{"formula": "ZnS", "sg": "F-43m, no. 216", "case": "60° perfect dislocation, Burgers vector 1/2⟨110⟩, line along ⟨110⟩, glide plane (111), core structure: glide set, with a 5/7 ring and a single period, dipole array with cores 19 Å apart", "xc": "r²SCAN", "remark": "not checked against measurements", "shortest Zn-S bond length at the Zn core [angstrom]": 2.27, "maximum Zn–S bond length at the Zn core [angstrom]": 2.55, "d_Zn-Zn (Zn core) [angstrom]": 2.31}